We ran r2SCAN meta-GGA on the (331) surface of Mn2In2O7 (Fd-3m) (remark: may be polar) and found that its specific surface energy is 1.6 J/m^2. We ran r2SCAN meta-GGA on Cu<sub>2</sub>CdAl<sub>3</sub>PS<sub>5</sub> (P-4) and found that its volumetric mass density is 3.59 g/cc, its ΔE vs. competing phases is 22 meV/atom and its energy of cohesion is 4.04 eV per atom. We ran the study of adsorption in HSE06+D4 (starting from r²SCAN's structures) on the (11-20) surface of LaY2In3O9 (P63) and found that its HSE06-D4 adsorption energy of OH is 1.42 eV. We ran r²SCAN+rVV10 on the (111) surface of LiPN2 (I-42d) (remark: may be polar) and found that its specific surface energy is 2.6 J/m^2. We ran r2SCAN meta-GGA on AcAl<sub>4</sub> (I4/mmm) and found that its spin polarization of the current (negative for minority spin) is 0.00 %, its smallest principal plasma frequency is 4.29 eV, its maximum directional plasma frequency ω<sub>p</sub>,max is 5.10 eV, its product of bulk resistivity and electron mean free path is 17.1 10⁻¹⁶ Ω m², its best-axis ρλ product is 16.2 10⁻¹⁶ Ω m² and its ρλ along the worst axis is 19.2 10⁻¹⁶ Ω m². When the (130) facet of PdAl<sub>3</sub> (Cmcm) is calculated with DFT (PBEsol), the E<sub>vac</sub> − E<sub>F</sub> is 4.5 eV. We ran r2SCAN meta-GGA on Pd<sub>2</sub>AuPb (P4/mmm) and found that its shear modulus μ is 20 GPa and its Young's modulus E is 57 GPa. When chalcopyrite MgSnP<sub>2</sub> is calculated with r²SCAN+rVV10, the theoretical bandgap is 1.8 eV.